- HfS2 (P-3m1) with 1.04% of the S sites occupied by N (3.1×10²⁰ cm⁻³), bulk layered crystal, periodic array of neutral dopants, at the undoped r2SCAN+rVV10 lattice, no spin-orbit coupling: LAK on r²SCAN+rVV10 geometries (remark: the same calculation in HSE06 missed its lab check) hole Drude effective mass 0.869 m_0, unscreened plasma energy ħω_p 0.702 eV
- cubic Y2O3, nitrogen-vacancy pair (N_O–V_O), charge +2, spin 1/2, about C1 symmetry: HSE06 summed spin population Σρ(N) 0.87 electrons, summed spin population Σρ(O) 0.09 electrons, summed spin population Σρ(Y) 0.04 electrons